[PBEsol] Co₂Si in Fm3̄m, No. 225, +2% biaxial strain parallel to (001): magnetization M = 0.19 μ_B/atom
[HISS] RhAgCu₄ in P4/mmm, No. 123: mean atomic volume = 13.2 A^3/atom